Calculated properties

Formula & System & Functional & Remark & Result \\
\hline
MoO2I2(ads) → MoOI2(ads) + O(ads) on Mo(110) at a H precoverage of 10.7 nm⁻² & A = 1.12 nm² & r²SCAN+rVV10//rev-vdW-DF2 & the same calculation in rev-vdW-DF2 missed its lab check on clean surfaces' barriers & Ea,app (from the gas-phase reactant) -4.86 eV; ΔETS relative to the clean surface (gas-phase reference for both) 1.69 eV \\
CH3CH2I* → C2H5* + I* on Rh(111) already carrying 9.9 × 10¹⁴ CO/cm² & A = 1.01 nm² & r²SCAN+rVV10//rev-vdW-DF2 & the same calculation in rev-vdW-DF2 missed its lab check on clean surfaces' barriers; any barrier to entering the layer is left out; the slab's lower magnetic state isn't used & Ea,app (from the gas-phase reactant) -0.30 eV \\
surface reaction HCOOH* → COOH* + H* on the (0001) face of ruthenium at an initial methylcyclopentadienyl (MeCp) coverage of 1.9 nm⁻² & A = 1.59 nm² & rev-vdW-DF2 & this method missed its lab check on clean surfaces' barriers; any barrier to entering the layer is left out & Ea,app (from the gas-phase reactant) -0.59 eV \\